Within r²SCAN+rVV10 on rescaled PBEsol geometries, a (401) slab of cubic copper (Fm-3m) (unreconstructed (100) vicinal) (remark: not checked against measurements) is found to have an electron work function of 4.5 eV. Experiment gives Cu (Fm-3m) a work function of 4.47 eV (mean of several measurements).
The (110) surface of Ag (Fm-3m) (unreconstructed) was studied in r²SCAN+rVV10 on rescaled PBEsol geometries (remark: not checked against measurements), where its electron work function equals 4.2 eV. In experiments on the (110) surface of Ag (Fm-3m), the work function is 4.1 eV (single crystal, (110) face, recommended from several methods).